DFT results

formula & case & functional & remark & core-level In 3d binding-energy shift (relative to its element's mean in the defect-free film) [eV] \\
\hline
amorphous InGaZnO4 & In atom (neighbours O at 2.00, 2.13 and 2.15 Å; H at 1.73 Å; nearest metal Zn at 3.29 Å; 1.73 Å from the defect) at an O vacancy holding one H (charge -1; as H on metal; the missing O was bonded to 3 In and 1 Zn; nearest metals Zn at 1.5 Å, Zn at 1.7 Å, Zn at 1.8 Å, Zn at 2.4 Å and Zn at 3.2 Å) & HSE06 ΔSCF on r²SCAN geometries & not checked against measurements; a learned potential made the glass; metals trap two of the electrons, and in HSE06 such forms are almost never as stable as charge +1; includes a lasting rearrangement of the glass; without the cell's charged background, about 0.2 eV higher per unit of positive charge & -0.13 \\